MAB phase Mn2AlB2 (space group Cmmm), (001) surface, ending in half a plane of AlB2 over 2 Mn / DFT (r2SCAN) / tensile surface stress averaged over directions 1.0 N/m